compound	symmetry	system	functional	remark	result
Ge2Sc2S5	P-3m1	2D sheet, 1 monolayer	AM05	-	conduction band minimum below the vacuum level 4.97 eV
alpha-silicon nitride	-	germanium dopant on a nitrogen site (site 2 of 4), substituted fraction x = 1/16	PBE+D3(BJ)	doubtful	total spin moment ms of the cell 0.500 μB; maximum spin magnetic moment on a single atom 0.086 μB
ordered Hf0.5Zr0.5O2	P-4m2	neutral zirconium vacancy, supercell of 24 atoms	PBEsol	-	mean outward relaxation of the nearest neighbours around the defect 0.058 angstrom; maximum host-atom displacement Δr_max 0.280 angstrom
HfSnS4	P-3m1	vanadium dopant on a tin site, substituted fraction x = 1/4	PBE+D3(BJ)	-	lattice constant a 3.608 angstrom; c-axis lattice parameter 11.43 angstrom; mean distance between the dopant and its 6 nearest neighbours 2.411 angstrom; per-atom volume change ΔV/V0 -2.995 %